DFT results

crystal & symmetry & system & functional & remark & surface energy per unit area [J/m2] \\
\hline
TiCoScSi2 & C2/m, No. 12 & (010)-oriented surface, d_slab = 5.8 Å & PBEsol & - & 2.40 \\
Ga2PBi & I-42d, No. 122 & (110)-oriented surface, d_slab = 6.2 Å & HISS & doubtful: it includes the strain energy of another functional's geometry & 0.65 \\
post-perovskite SnCaO3 & - & (110)-oriented surface, d_slab = 12.0 Å & PET-OMAD-S (machine-learned potential) & - & 1.55 \\
NbScGe & P4/nmm, No. 129 & (001)-oriented surface, d_slab = 7.4 Å & r²SCAN+SOC & - & 1.14 \\
Ga3Co2V & P4/mmm, No. 123 & (110)-oriented surface, d_slab = 7.9 Å & PET-OMat-S (machine-learned potential) & - & 1.42 \\
Al2Ir2La & P4/nmm, No. 129 & (100)-oriented surface, d_slab = 6.4 Å & PBEsol & - & 1.69 \\
Y5SiSe4 & I4/m & (100) surface, 18.1 Å film & r²SCAN+SOC & doubtful: it includes the strain energy of another functional's geometry & 0.99 \\
Ti2NbVO8 & Imm2 & (010) surface, 9.8 Å film & HSE06 & doubtful: it includes the strain energy of another functional's geometry & 0.68 \\
NbW3 & Fm-3m & (110) surface, 6.7 Å film & PBEsol & - & 3.46 \\
Co5Ga4Al & P4/mmm & (110) surface, 8.0 Å film & r²SCAN & doubtful: it includes the strain energy of another functional's geometry & 1.81 \\
Cu6Ag & R-3, No. 148 & (11-20)-oriented surface, d_slab = 3.4 Å & r²SCAN+SOC & doubtful: it includes the strain energy of another functional's geometry & 1.60 \\
Ru2YGeSi & I4mm, No. 107 & (100)-oriented surface, d_slab = 8.3 Å & PET-OMat-S (machine-learned potential) & - & 2.01 \\